Within HSE06, beta-trigermanium tetranitride [P63/m, No. 176] is found to have a calculated minimum direct band gap of 3.74 eV, a bandgap calculated with spin–orbit coupling (SOC) of 3.74 eV, a crystal density of 5.29 g cm⁻³ and a decomposition energy (negative if stable) of -87 meV atom⁻¹. Measurements on Ge3N4 (phase not stated) find a density of 5.25 g/cm³ (300 K).
Within r2SCAN+rVV10, C3S2 [Cmce] is found to have a calculated bandgap of 1.9 eV.
NdP3O9 [C2221] was studied in HSE06 with spin-orbit coupling where it matters, at 300 K (remark: without spin-orbit coupling), where its n-type DOS effective mass m_d* at the HSE06 level equals 0.60 m₀.
A (110)-oriented surface of tetragonal Mo5As4 (molybdenum arsenide) [I4/m, No. 87] was studied in RPBE, where its H adsorption energy (RPBE) equals 0.11 eV.
monoclinic Ti5TaC5 (titanium tantalum carbide) [Cm, No. 8] was studied in r2SCAN, where its net magnetic moment μ equals 0.0 μB/atom.
Within HSEsol, AuZn15Sn16Sb32 [P-4] (no spin) is found to have a calculated bandgap of 0.0 eV.
Within HSE06+D3, trigonal GeSb4Se7 [P-3m1, No. 164] is found to have a calculated minimum direct band gap of 0.11 eV, a bandgap calculated with spin–orbit coupling (SOC) of 0.00 eV, a crystal density of 6.23 g cm⁻³ and a decomposition energy (negative if stable) of 25 meV atom⁻¹.
Within r2SCAN, triclinic Cu17Ag23 intermetallic [P1, No. 1] is found to have a crystal density of 9.92 g cm⁻³, a decomposition energy (negative if stable) of 111 meV atom⁻¹, a cohesive energy of 3.19 eV atom⁻¹ and a N(E_F) of 0.26 per eV per atom.
cubic trilithium antimonide [Fm-3m, No. 225] was studied in r2SCAN+rVV10, where its crystal density equals 3.41 g cm⁻³, its decomposition energy (negative if stable) equals -76 meV atom⁻¹ and its cohesive energy equals 2.64 eV atom⁻¹. In the lab, it shows a density of 3.29 g/cm³ (β).
Tl2MnGeTe4 [I-42m] was studied in r2SCAN, where its formation energy per atom equals -0.4 eV atom⁻¹.
rhombohedral Ag2HgI2 (silver mercury iodide) [R-3m, No. 166] was studied in HSE06, where its calculated bandgap equals 1.8 eV.
An isolated Os solute atom in MnP-type palladium monosilicide was studied in r2SCAN, where its heat of solution of osmium on the palladium sublattice equals -1.06 eV, its solution energy of Os on the Pd site at saturation equals 0.37 eV, its volume change per Os atom substituting for Pd equals -1.9 Å3 and its binding energy E_bind of the Os–vacancy pair (Os on the Pd sublattice) equals -0.46 eV.